compound	symmetry	functional	harmonic mean of the directional hole effective masses [m_0]
MgZn₂SSe₂	No. 119	DFT-r2SCAN	0.410